DFT results

compound; symmetry; case; functional; remark; result
ordered ZnSe0.25Te0.75; P-43m; antimony atom occupying a zinc lattice site (Sb_Zn), sublattice concentration 1/16; HSE06; -; "total spin magnetic moment of the cell 1 Bohr magnetons; largest local spin magnetic moment μ_spin 0.320 Bohr magnetons"
Ru2Mo; C2/m; -; r²SCAN; -; smallest interatomic separation 2.620 Å
InSn; P-6m2; Cd substituting for In, 1 in 18; LDA; doubtful; mean density of states in a window of roughly ±0.4 eV centred on EF 0.502 states/eV per atom
CuSr2O2ClBr; I4mm; -; MACE-MPA-0 (machine-learned potential); -; lowest zone-center optical phonon frequency (negative if imaginary) 68.68 1/cm
ordered Mg0.8Zn0.2In; P-1; neutral magnesium self-interstitial (Mg_i), 30-atom cell, μi = μi(pure element); PBEsol; doubtful: a label or description may not fit the structure that was computed; energy of formation 0.51 eV
Hf8Si; I4/mmm; -; PET-OMat-S (machine-learned potential); -; "elastic stiffness c44 67.46 GPa; Poisson's ratio (Voigt–Reuss–Hill average) 0.286; polycrystalline longitudinal sound velocity 3.707 km s⁻¹; transverse wave speed cT in a polycrystalline solid 2.030 km s⁻¹; ΘD (elastic) 243.8 K"
Ni6YGe6; P-31m; neutral vacancy on the germanium sublattice (V_Ge) (site 1 of 3), calculated in a cell of 39 atoms; AM05; -; mean density of states in a window of roughly ±0.4 eV centred on EF 0.586 states/eV per atom
KCuTe; -; (11-20) film, about 11 Å thick (on the ordered crystal's own axes); HSE06; -; computed band gap Eg 2.18 eV
PdSr2; I4/mcm; (101)-oriented surface, film thickness 7.6 Å; PBEsol; doubtful: the cell's symmetry or starting geometry may have kept it from a lower structure; E_surf 0.53 J/m2
AuPtCa2; P4/mmm; -; PBEsol; -; mean density of states in a window of roughly ±0.4 eV centred on EF 0.427 states/eV per atom
Ir6CrMn; P-6m2; -; PBEsol+SOC; doubtful: it includes the strain energy of another functional's geometry; energy relative to the composition-weighted average of CrIr3 and MnIr3 in their P63/mmc forms -5.157 meV per atom
Zn6Ag6Sr; C2/m; neutral vacancy on the zinc sublattice (V_Zn) (site 1 of 3), 26-atom cell, μi = μi(pure element); rev-vdW-DF2; doubtful: it includes the strain energy of another functional's geometry; energy of formation 0.81 eV
La8As3PSe4; C2; -; AM05; -; mean density of states in a window of roughly ±0.4 eV centred on EF 0.419 states/eV per atom
ordered MoS1.25Te0.75; Pm; bismuth atom occupying a tellurium lattice site (Bi_Te) (site 1 of 3), sublattice concentration 1/6; rev-vdW-DF2; doubtful: the moment doesn't fit the electron count, so bands are partly filled on this k-mesh; "total spin magnetic moment of the cell 0.809 Bohr magnetons; largest local spin magnetic moment μ_spin 0.190 Bohr magnetons"
Nb2O2F3; C2/c; -; HSE06; doubtful: it includes the strain energy of another functional's geometry; formation energy -2.86 eV atom⁻¹
SnCuAu2; R3m; lithium atom occupying a gold lattice site (Li_Au) (10-fold site), sublattice concentration 1/16; SOGGA; doubtful: it includes the strain energy of another functional's geometry; energy of substitution -0.50 eV
Cu2MgBa; R-3m; gallium atom occupying a magnesium lattice site (Ga_Mg), sublattice concentration 1/8; HSE06; -; mean density of states in a window of roughly ±0.4 eV centred on EF 0.459 states/eV per atom
Zn3Cd2S4Se; I-4m2; (100)-oriented surface, film thickness 3.9 Å; N12; doubtful: it includes the strain energy of another functional's geometry; E_surf 0.26 J/m2
Pd5PtAl2; I4/mmm; -; PBEsol; -; "transverse wave speed cT in a polycrystalline solid 2.475 km s⁻¹; ΘD (elastic) 341.2 K"
MnFe4Ni15; P4/mmm; Cu substituting for Fe (site 2 of 2), 25% Cu; r²SCAN; -; "lattice parameter a 3.523 Å; lattice parameter c 17.52 Å; mean dopant-site bond length (CN = 12) 2.487 Å; ΔV_atom/V_atom -0.353 %"
TiMnO4; P2/c; (001) surface, 9.7 Å film; LDA; not the ground state; E_vac − E_CBM 6.16 eV
MoTi3Si4; Pmmm; -; HSE06; -; mean density of states in a window of roughly ±0.4 eV centred on EF 0.419 states/eV per atom
GeSi13; Imm2; neutral vacancy on the silicon sublattice (V_Si) (site 6 of 7), 70-atom cell, Ge-rich growth conditions; r2SCAN+rVV10; -; energy of formation 3.56 eV
Cs2AuBr7; I4/mmm; -; PET-OMAD-S+D3(BJ) (machine-learned potential); -; lowest zone-center optical phonon frequency (negative if imaginary) 23.16 1/cm
Ni2Co4Fe6Mn3; P-1; -; MEAM (force field); -; bulk modulus 177 GPa
AuFr4Cl3; Cmmm; neutral vacancy on the chlorine sublattice (V_Cl) (site 2 of 2), 32-atom cell, μi = μi(pure element); r²SCAN; -; energy of formation 4.49 eV
dicobalt germanide; P4/nmm; neutral cobalt-on-germanium antisite defect (Co_Ge), calculated in a cell of 24 atoms; PBEsol; -; "mean density of states in a window of roughly ±0.4 eV centred on EF 1.103 states/eV per atom; spin polarisation in the vicinity of the Fermi level -53.42 %; total spin magnetic moment of the cell 18.01 Bohr magnetons; largest local spin magnetic moment μ_spin 1.748 Bohr magnetons"
MgHf5N6; C2/m; (010) surface, 4.7 Å film; PBEsol; -; work function Φ 3.64 eV
SnTa2Se4; Imm2; -; PBEsol; -; V/N 22.8 Å3/atom
VNbO4; I41/a; (001) surface, 5.1 Å film; WC; -; work function Φ 4.60 eV
W4Ti; I4/m; -; PET-MAD-S 1.6 (machine-learned potential); -; "GH 103.6 GPa; Young's modulus (Voigt–Reuss–Hill average) 266.7 GPa; elastic stiffness c11 340.9 GPa; elastic stiffness c12 141.2 GPa; elastic stiffness c13 139.9 GPa; elastic stiffness c33 355.1 GPa"
delafossite CuYO2; R-3m; titanium atom occupying an yttrium lattice site (Ti_Y), sublattice concentration 1/7; HISS; -; "computed E_LUMO − E_HOMO 3.649 eV; total spin magnetic moment of the cell 1 Bohr magnetons; largest local spin magnetic moment μ_spin 0.811 Bohr magnetons"